According to HISS + one-dimensional multiphonon theory with HSE06 coupling, the complex formed by hydrogen at an interstitial site and a missing zinc atom in monoclinic IGZO (InGaZnO4) [P2/m] (ordered-cation model, N↑ − N↓ equivalent to 1 μB at q = +2 and 0 μB at q = +1) (remark: the carrier changes its orbital on the way; other routes probably dominate; depends on where the coupling is taken; such values missed their lab check badly, and real capture can be far faster) has a σ_n (direct multiphonon, 300 K, q = +2) of 1.5e-21 cm².